Simulation summary

[LAK on r2SCAN geometries] amorphous indium gallium zinc oxide with an atomic ratio of In:Ga:Zn = 1:4:1, O atom (bonded to 1 In and 2 Ga at 1.81 to 2.12 Å), melt-quench model no. 8, without defects (remark: such values missed their lab check; a learned potential made the glass): quadrupole coupling C_Q of ¹⁷O = 4.89 MHz